| Formula | Case | Method | Remark | Insertion energy (from the gas phase, negative when bound) [eV] | ZPE term in the dissolution energy [eV] |
|---|---|---|---|---|---|
| a-Si$_{4}$O$_{5}$N$_{2}$ | one HF molecule, lowest-energy site in one cell, centered 2.57 Å from the nearest atom of the pristine glass, shortest contact H–O 1.63 Å | r2SCAN+rVV10 | not checked against measurements; a learned potential made the glass; for the intact gas, which may also react with the glass | -0.59 | 0.08 |